First-principles data

r²SCAN+U predicts that monoclinic FrMn4O8 (space group C2/m) has a formation enthalpy of -1.92 eV atom⁻¹. r²SCAN+rVV10 gives monoclinic AsCl6Cs (space group C2/c) a formation enthalpy of -1.16 eV atom⁻¹. r²SCAN+U gives monoclinic F6FeSn (space group C2/m) a formation enthalpy of -2.66 eV atom⁻¹. r2SCAN gives orthorhombic Al3HfZn2 (space group Cmmm) a formation enthalpy of -0.23 eV atom⁻¹. r2SCAN predicts that tetragonal In8RhU2 (space group P4/mmm) has a formation enthalpy of -0.38 eV atom⁻¹. r2SCAN predicts that tetragonal Au12Mg3Sc (space group P4/mmm) has a formation enthalpy of -0.42 eV atom⁻¹. r2SCAN predicts that monoclinic Ag4In2Y3 (space group C2/m) has a formation enthalpy of -0.41 eV atom⁻¹. r²SCAN+rVV10 predicts that tetragonal Li2NaSe4V (space group I-42m) has a formation enthalpy of -1.05 eV atom⁻¹.